Calculated properties

DD-RSH-CAM with spin-orbit coupling run on alpha-PbO2-type GeO2 finished: computed excess of the least direct gap over the band gap by DD-RSH-CAM = 0.00 eV
DD-RSH-CAM with spin-orbit coupling run on Cd5Se4S (P3m1) finished: computed excess of the least direct gap over the band gap by DD-RSH-CAM = 0.00 eV
DD-RSH-CAM run on KClO3 (P-6) finished: computed excess of the least direct gap over the band gap by DD-RSH-CAM = 0.04 eV
DD-RSH-CAM with spin-orbit coupling run on CdTe (Im-3) finished: computed excess of the least direct gap over the band gap by DD-RSH-CAM = 0.00 eV
DD-RSH-CAM run on Si2N3H (P63/m) finished: computed excess of the least direct gap over the band gap by DD-RSH-CAM = 0.00 eV
DD-RSH-CAM with spin-orbit coupling run on BaTe2O7 (P2/c) finished: computed excess of the least direct gap over the band gap by DD-RSH-CAM = 0.05 eV
DD-RSH-CAM with spin-orbit coupling run on BaRe2O7 (C2/c) finished: computed excess of the least direct gap over the band gap by DD-RSH-CAM = 0.00 eV
DD-RSH-CAM with spin-orbit coupling run on Mg3MoN4 (Pmn21) finished: computed excess of the least direct gap over the band gap by DD-RSH-CAM = 0.06 eV
DD-RSH-CAM with spin-orbit coupling run on zircon-type YAsO4 (I4_1/amd) finished: computed excess of the least direct gap over the band gap by DD-RSH-CAM = 0.00 eV
DD-RSH-CAM with spin-orbit coupling run on Cd3Tl2Te4 (P-4m2) finished: computed excess of the least direct gap over the band gap by DD-RSH-CAM = 0.16 eV